Simulation summary

| compound | symmetry | case | functional | remark | result |
|---|---|---|---|---|---|
| β-Si3N4(10-10) with 4.5 NH2 and 4.5 NH per nm² | - | band of the wag of NH2 bonded to Si (mixed with the motion of the slab's own bonds; 6 modes per cell) at the reacting site before the step N-H* + HfCl4 → N-HfCl3* + HCl, 1.3 nm² cell | r²SCAN+rVV10 | such values missed their lab check in r2SCAN+rVV10; less sure, as it couples to atoms that were held | ω_harm (lowest mode of the band) 697 cm-1; highest harmonic frequency in the band 731 cm-1 |
| isolated Sb atom on 2×1-reconstructed Si(100) with each dimer atom capped by one Cl | - | - | transition-state theory on r²SCAN+rVV10 | this method missed its lab check on barriers; the adatom is metastable, as it's lower once it enters or rearranges the surface; only a scale, as the barrier is under 3 kT | Γ_hop per path in the easiest direction at 25 °C 1.4e+11 s⁻¹; Γ_hop per path in the easiest direction at 100 °C 1.9e+11 s⁻¹; Γ_hop per path in the easiest direction at 250 °C 2.6e+11 s⁻¹; Γ_hop per path in the easiest direction at 400 °C 3e+11 s⁻¹ |
| reaction Ta(N(CH3)2)4(NH3)* → Ta(HN(CH3)2)(N(CH3)2)3(NH2)* on N-terminated ε-TaN(10-11) | - | - | harmonic transition-state theory on r²SCAN+rVV10//rev-vdW-DF2 | the same calculation in rev-vdW-DF2 missed its lab check on barriers; a reactant or product has no intact minimum; further bonds break past the saddle | log10(k_1/s⁻¹), forward step, T = 200 °C 5.5; log10(k_1/s⁻¹), forward step, T = 300 °C 6.6; log10(k_1/s⁻¹), forward step, T = 400 °C 7.4 |
| O vacancy with added 2 H near the interface of SiO2 on the polar faces of 4H-SiC | - | 3.1 Å into the amorphous SiO2 from interface 1, the Si face, (0001), of 4H-SiC against SiO2 | HSE06 | one site in one model; shallow levels aren't counted; its depth differs with its charge | stable charge state at the VBM of 4H-SiC 2 e; stable charge state for E_F at the 4H-SiC conduction band minimum 0.00 e |
| reaction Ti(CH3CH(CH3)O)4* → Ti(CH3CH(CH3)O)3* + CH3CH(CH3)O* on Si-terminated C54-TiSi2(111) precovered with 2.8 CH3CH(CH3)O per nm² | - | 1.82 nm² cell | RPBE//rev-vdW-DF2 | the surface itself rearranges; the search may have missed a lower arrangement of the layer; it binds differently on the clean surface | ΔE_TS relative to the clean surface (gas-phase reference for both) 2.45 eV |
| amorphous In-Ga-Zn-O (In:Ga:Zn = 2:3:1) | - | O atom (neighbours In at 2.08 Å (which has 5 O), In at 2.08 Å (6 O), Zn at 2.15 Å (5 O), In at 2.50 Å (5 O); 3.76 Å from the defect) at an O vacancy (charge 0; the missing O was bonded to 3 In and 1 Ga; nearest metals In at 1.7 Å, In at 2.3 Å, Ga at 2.5 Å, Ga at 2.8 Å and In at 2.8 Å) | r²SCAN | not checked against measurements; a learned potential made the glass; with the core hole its sign may differ | initial-state ΔBE(O 1s) vs. the O mean in the defect-free film -0.41 eV; initial-state oxygen 1s core-electron binding energy minus that of the same atom without the defect -0.63 eV |
| zinc-blende ZnS | F-43m | N on S's site, net spin 1 μB at charge +2 and 0 μB at charge +1 | HISS | it has rearranged away from the named sites; such values missed their lab check | vertical emission energy for radiative electron capture at charge state +2 2.43 eV; E_abs for hole photoemission to the valence band from q = +2 (vertical) 1.50 eV |
| Pbcn ZrO2 (100) slab in vacuum (6 cation layers) | - | indexed on a 5.0 × 5.6 × 5.2 Å cell, bare | HSE06 on r²SCAN+rVV10 geometries | not checked against measurements; the Pbcn crystal isn't quite a minimum; it may have no barrier to the lower form; only metastable; the k-mesh can miss a band edge | ionisation energy I (mean of top and bottom faces) 7.78 eV; EA (average of both surfaces) 2.98 eV |
| amorphous In-Ga-Zn-O (In:Ga:Zn = 1:2:1) | - | Ga atom (bonded to 4 O at 1.82 to 1.85 Å) (the lower in coupling of 2 such), defect-free, quenched sample 6 | HSE06 on r²SCAN geometries | such values missed their lab check; a learned potential made the glass | ⁷¹Ga NMR quadrupolar coupling parameter C_Q 11.3 MHz |
| hydroxylated rutile SnO2(110), with 4.7 terminal OH and 4.7 bridging OH per nm² | - | reaction O-H* + ZnMe2 → O-ZnMe* + CH4 (first ligand exchange), 1.29 nm² cell | r²SCAN+rVV10 | not checked against measurements; sensitive to the slab's thickness | adsorption energy prior to reaction, negative for binding -0.51 eV; E(separated products) − E(separated reactants) -1.67 eV; ΔE_rxn from the separated reactants to the adsorbed products, prior to desorption -1.85 eV; energy needed to release the adsorbed product into the gas phase 0.18 eV |
| amorphous Ga-Zn oxide (Ga:Zn = 1:1) | - | O atom (neighbours Ga at 1.84 Å (which has 4 O), Zn at 2.01 Å (4 O), Zn at 2.04 Å (4 O), Ga at 2.22 Å (5 O)), defect-free, quenched sample 7, 1 eV broadening, energy scale calibrated to ZnO's measured peak | r²SCAN with half a core hole | not checked against measurements; a learned potential made the glass | maximum cross-section σ_max of the 1st of 3 O K-edge absorption peaks 1.36 Mb; maximum cross-section σ_max of O K-edge absorption peak 2 of 3 0.56 Mb; maximum cross-section of the 3rd of 3 peaks in the O K-edge absorption spectrum 0.45 Mb |
| monolayer GeSe in the SnS structure | - | at -2% strain along the armchair axis with the other axis held, in a form that is relaxed from a start with the two planes slid opposite ways, and the metals close together between the chalcogens, on the polar form's lattice | r²SCAN+rVV10 | not checked against measurements; the gap closes away from the polar form, so it's sensitive to the k-mesh | energy relative to the polar phase -83.69 meV per 4-atom cell |
| near-interface N vacancy in SiO2/GaN(1-100) | - | 0.5 Å into the GaN from interface 1, at a site bonded to 3 Ga + 1 Si | TASK | one site in one model; one charge is only metastable; the same calculation in HSE06 missed its lab check | thermodynamic charge-state transition energy (-1/-2) from the valence band top of GaN 3.77 eV; thermodynamic charge-state transition energy (-2/-3) from the valence band top of GaN 4.37 eV |
| calcium fluoride CaF2 | No. 225 | As dopant on a F site | r²SCAN | - | distance of the As atom from the lattice site, charge 0 1.68 Å |
| Langmuir–Hinshelwood step between Ir(hfac)* and O* forming Ir* and CF3C(O)2CHC(CF3)O* on Ir(100) | - | hfac: hexafluoroacetylacetonate | r²SCAN+rVV10//rev-vdW-DF2 | the same calculation in rev-vdW-DF2 missed its lab check; only an estimate, as no saddle converged | E_TS − E_IS, with the reactants adsorbed separately as the initial state 1.60 eV |
| Ga7AlAs8 | F-43m | interstitial P, an ordered alloy | HSE06 | - | d_NN(P–Ga) at q = +1 2.23 Å; d_NN(P–As) at q = 0 2.28 Å; d_NN(P–Ga) at q = -1 2.25 Å |
| reaction Ru(Me-amd)2* + O* → Ru(CH3NC(CH3)NCH2)(Me-amd)* + OH* on Ru(10-15) | - | Me-amd: N,N'-dimethylacetamidinate | harmonic transition-state theory on optB88-vdW//rev-vdW-DF2 | the same calculation in rev-vdW-DF2 missed its lab check on barriers; the barrier may be far too high, as the path may not begin at the reactant's lowest pose | 200 °C forward rate constant per site at unit coverages, log10(k/s⁻¹) -5.1; 300 °C forward rate constant per site at unit coverages, log10(k/s⁻¹) -2.0; 400 °C forward rate constant per site at unit coverages, log10(k/s⁻¹) 0.1; log10(k_rev/s⁻¹) at 300 °C, per site at unit coverages -0.7 |
| gas-phase dissociative ionization e⁻ + Ta(NEt)Br3 → Ta(NEt)Br2⁺ + Br + 2 e⁻ | - | - | CCSD(T)//ωB97X-D3(BJ) | not checked against measurements | thermodynamic threshold (T = 0 K) 11.84 eV |
| oxygen interstitial near the heterointerface of an amorphous Al2O3 film on amorphous In3GaZn2O8 | - | 1.4 Å into the amorphous Al2O3 from interface 2, bonded to 1 Al + 2 O at charge +2, bonded to 3 Al + 1 In at charge -2 | HSE06 | one site in one model; this method missed its lab check | spacing of the (q/q−1) and (q+1/q) charge transition levels, U_eff = ε(q/q−1) − ε(q+1/q), at q = +1 0.22 eV; spacing of the (q/q−1) and (q+1/q) charge transition levels, U_eff = ε(q/q−1) − ε(q+1/q), at q = 0 1.50 eV |
| amorphous ternary oxide containing indium and gallium in a mole ratio of 1 to 5 | - | O atom (neighbours Ga at 1.80 Å (which has 4 O), Ga at 1.82 Å (3 O); 2.64 Å from the defect) at an O vacancy (charge 0; the missing O was bonded to 1 In and 2 Ga; nearest metals Ga at 1.3 Å, Ga at 1.8 Å, In at 2.4 Å, Ga at 3.3 Å and Ga at 3.6 Å), 1 eV broadening, energy scale calibrated to ZnO's measured peak | r²SCAN with a full core hole | such values missed their lab check; a learned potential made the glass | oxygen K-edge absorption peak energy (5th of 5 peaks) 544.6 eV |
| amorphous Al2O3 between Mo(110) electrodes | - | model's 5 Al atoms bonded to six O in the amorphous Al2O3 in a stack | PBEsol on r²SCAN geometries | atoms' shifts narrowly missed their lab check; one small model of the interface; the stack has a lower, rebuilt form; the shift's zero is unsure by a few tenths of an eV; the frozen core made Al's shifts 12% off in test molecules | average initial-state Al 2p core-level shift relative to the mean line in amorphous Al2O3 3 to 5.5 Å from the metal 0.02 eV; minimum initial-state Al 2p core-level shift relative to the mean line in amorphous Al2O3 3 to 5.5 Å from the metal -0.31 eV; maximum initial-state Al 2p binding energy minus the mean value in the amorphous Al2O3 layer 3–5.5 Å from the metal 0.46 eV |
| surface reaction AlI3* → AlI2* + I* on IrAl (110), Al/Ir-terminated, carrying 4.9 I per nm² beforehand | - | 1.02 nm² cell | harmonic transition-state theory on optB88-vdW//rev-vdW-DF2 | the same calculation in rev-vdW-DF2 missed its lab check on clean surfaces' barriers; any barrier to entering the layer is left out; may be too fast, as any rise to the separated fragments isn't counted | base-10 logarithm of the reaction probability per incident gas molecule at 300 °C, if not blocked by the layer -1.1 |
| 4H-SiC | - | Mo dopant on a Si site, 4H polytype, charge -1, spin 3/2, on the quasi-cubic site of Si, about Cs symmetry, nucleus: Si with 4 C at 1.85 to 1.91 Å, 3.16 Å from the atom with the most spin, mean of 2 alike | HSE06 | the isotropic part lacks core polarization | A_iso(²⁹Si) -15.2 MHz; axial component b of the ²⁹Si hyperfine tensor (A∥ = a + 2b) -0.76 MHz |
| isolated slab with 6 metal-atom layers built from bulk P42/nmc ZrO2 in the (101) orientation | - | indexed on a 3.6 × 3.6 × 5.2 Å cell, bare, doped with 2 Lu for Zr and 1 O vacancy per 45 Å² cell, dopants in the outermost cation layer | r²SCAN+rVV10 | not checked against measurements; the k-mesh can miss a band edge; 4f levels left out | dopant-side surface ionization potential 6.62 eV; ionisation energy of the far face 6.93 eV; electron affinity E_ea of the film face nearer the dopant atoms 2.57 eV; electron affinity (E_vac − E_C), far face 2.87 eV; calculated electronic band gap (counting any surface states) 4.06 eV |